First-principles data

The (110) face of NaO [No. 64] (slab thickness = 10.7 Å) was studied in r²SCAN, where its ionization energy equals 3.45 eV.